Computed values

Task: estimate the r2SCAN result for La3Au3In8 (space group C2/m).
Answer: lanthanum 5d density of states at the Fermi energy per eV per lanthanum atom 0.73, lanthanum 4f density of states at the Fermi energy per eV per lanthanum atom 0.092, gold 5d density of states at the Fermi energy per eV per gold atom 0.094, indium 5s density of states at the Fermi energy per eV per indium atom 0.072 and indium 5p density of states at the Fermi energy per eV per indium atom 0.23

Q: What does r2SCAN+rVV10 give for C22H24Cd2N10O12S2 (space group P-1)?
A: The 2p-projected electron count per N site in the occupied bands is 2.9, the normalized first moment of the occupied N 2p projected density of states about the VBM is -4.69 eV, the 1s-projected electron count per H site in the occupied bands is 0.6, the normalized first moment of the occupied H 1s projected density of states about the VBM is -5.22 eV, the 3p-projected electron count per S site in the occupied bands is 3.9 and the normalized first moment of the occupied S 3p projected density of states about the VBM is -2.32 eV.

Q: What does r2SCAN+rVV10 give for Ba₆Br₂ClP₃ (space group No. 164)?
A: The formation energy from the elements is -1.90 eV per atom.

Q: What does r2SCAN give for Au₂CuF₈ (space group No. 14)?
A: The elastic modulus c44 is 14.1 GPa, the elastic modulus c55 is 6.0 GPa, the elastic modulus c66 is 17.7 GPa, the elastic modulus c15 is 4.4 GPa, the elastic modulus c25 is 2.8 GPa and the elastic modulus c35 is 3.3 GPa.

Task: estimate the r2SCAN result for AgCsF₆Pt (space group No. 149).
Answer: average electron effective mass 8.60 mₑ

Q: What does r2SCAN+rVV10 give for BaRh₂Si₂Sr (space group No. 99)?
A: The compression modulus is 39 GPa.

Q: What does r2SCAN give for HoK₂O₈RbV₂ (space group No. 164)?
A: The formation energy from the elements is -2.82 eV per atom.

Task: estimate the r2SCAN result for Fe2Pd8Bi (space group C2/m).
Answer: volume scaling exponent of the magnetic moment 0.26 and bulk modulus B 155 GPa

Task: estimate the r2SCAN+U result for CMnNa₂O₇Si (space group No. 11).
Answer: formation energy from the elements -2.18 eV per atom

Task: estimate the r2SCAN result for Ge₂Ru₂Y (space group No. 139).
Answer: formation energy from the elements -0.70 eV per atom

Task: estimate the r2SCAN+rVV10 result for KBi (space group P21/c).
Answer: formation energy from the elements -0.48 eV per atom

Q: What does r2SCAN give for In₂Sr₃Zn₉ (space group No. 71)?
A: The imaginary part of the interband dielectric function at 3 eV is 9.4 and the imaginary part of the interband dielectric function at 5 eV is 3.9.

Q: What does r2SCAN give for Al₃Au₂RhZr₃ (space group No. 189)?
A: The formation energy from the elements is -0.83 eV per atom.

Task: estimate the r2SCAN result for Al₄Ge₉La₁₇N₃₃ (space group No. 216).
Answer: 4s-projected electron count per Ge site in the occupied bands 0.8, normalized first moment of the occupied Ge 4s projected density of states about the VBM -9.47 eV, 4p-projected electron count per Ge site in the occupied bands 1.2, normalized first moment of the occupied Ge 4p projected density of states about the VBM -3.84 eV, 2p-projected electron count per N site in the occupied bands 4.2 and normalized first moment of the occupied N 2p projected density of states about the VBM -1.87 eV

Q: What does r2SCAN give for NbRu₆V₅ (space group No. 65)?
A: The DOS at E_F is 1.00 per eV per atom.

Task: estimate the r2SCAN result for CaSc5Se6 (space group C2/m).
Answer: formation energy from the elements -1.87 eV per atom

Q: What does r2SCAN+rVV10 give for AlCrSe3 (space group Cmc21)?
A: The convex hull distance ΔE_hull is 18 meV per atom, the E_coh is 4.04 eV per atom and the theoretical density is 4.68 g/cm^3.

Task: estimate the r2SCAN result for Mg4In3Al (space group P4/mmm).
Answer: width of the hyperbolic frequency range 0.00 eV and avg. Im ε_inter for λ from 800 to 2500 nm 40

Q: What does r2SCAN give for Al₂CaRh₂ (space group No. 129)?
A: The unscreened Drude plasma energy is 3.84 eV, the lowest unscreened intraband plasma energy over electric-field directions is 2.65 eV, the lowest plasmon energy is 13.81 eV, the plasmonic FOM (−Re ε/Im ε) at 633 nm is 0.46, the total solar absorptance of an opaque surface is 35 % and the luminous transmittance T_lum for a 10 nm thin film is 27 %.

Task: estimate the r2SCAN result for Eu2In (space group Pnma).
Answer: average Eu Bader charge 0.98 e and average In Bader charge -1.96 e

Q: What does r2SCAN give for MgNbO₆Sr₂ (space group No. 225)?
A: The strontium 4d density of states at the Fermi energy per eV per strontium atom is 0.032, the niobium 4d density of states at the Fermi energy per eV per niobium atom is 0.007 and the oxygen 2p density of states at the Fermi energy per eV per oxygen atom is 0.51.

Task: estimate the r2SCAN+U result for AsCr₂O₆ (space group No. 136).
Answer: volume scaling exponent of the magnetic moment 0.60 and bulk modulus B 241 GPa

Q: What does r2SCAN+rVV10 give for AgBr₂Cl (space group No. 8)?
A: The convex hull distance ΔE_hull is 39 meV per atom, the E_coh is 2.17 eV per atom and the theoretical density is 4.76 g/cm^3.

Q: What does r2SCAN+rVV10 give for Br₁₈CsErNb₆ (space group No. 163)?
A: The closest Nb–Br contact distance is 2.59 Å, the closest Er–Br contact distance is 2.78 Å and the closest Cs–Br contact distance is 3.93 Å.

Task: estimate the r2SCAN result for CaAgGa2 (space group Pnma).
Answer: EFG V_zz (Ca) 0.72 ×10²¹ V/m², electric field gradient asymmetry η at the calcium nucleus 0.93, abs(C_Q) for Ca 0.709 MHz, highest zero-field quadrupole resonance frequency of the Ca nuclei 0.138 MHz, EFG V_zz (Ag) 3.96 ×10²¹ V/m² and electric field gradient asymmetry η at the silver nucleus 0.24

Q: What does r2SCAN+U give for MgO₁₀V₄ (space group No. 25)?
A: The average atomic basin volume of magnesium from Bader analysis is 5.5 Å3, the average atomic basin volume of vanadium from Bader analysis is 7.4 Å3 and the average atomic basin volume of oxygen from Bader analysis is 14.7 Å3.

Task: estimate the r2SCAN+U result for F₆FeSc (space group No. 225).
Answer: average electron effective mass 19.00 mₑ

Q: What does r2SCAN give for NiAs-type magnesium selenide (space group No. 194)?
A: The 4p-projected electron count per Se site in the occupied bands is 5.4 and the normalized first moment of the occupied Se 4p projected density of states about the VBM is -2.10 eV.

Task: estimate the r2SCAN result for Sc4Ir3Zn (space group I4/mmm).
Answer: formation energy from the elements -0.95 eV per atom

Q: What does r2SCAN give for GeLi₂O₁₀SiV₂ (space group No. 6)?
A: The hole eff. mass (8° from c) is 1.3 mₑ, the hole mass along the b-axis is 1.9 mₑ and the hole effective mass at 8° from the normal to the bc plane is 13 mₑ.

Task: estimate the r2SCAN result for Ba₂LuO₆Os (space group No. 225).
Answer: EFG V_zz (Ba) 0.14 ×10²¹ V/m², electric field gradient asymmetry η at the barium nucleus 0.00, abs(C_Q) for Ba 0.801 MHz, highest zero-field quadrupole resonance frequency of the Ba nuclei 0.400 MHz, EFG V_zz (Lu) -0.59 ×10²¹ V/m² and electric field gradient asymmetry η at the lutetium nucleus 0.00

Task: estimate the r2SCAN+rVV10 shifted to the HSE06 gap result for CuK₄O₂RbSe (space group No. 123).
Answer: calculated optical absorption onset relative to E_g 0.41 eV, direct optical absorption onset E_onset at 10 μm⁻¹ 4.11 eV, α_direct at λ = 589 nm 0.00 per μm and ideal solar conversion efficiency of a 0.5 micron thick PV cell without phonon-assisted absorption 3.0 %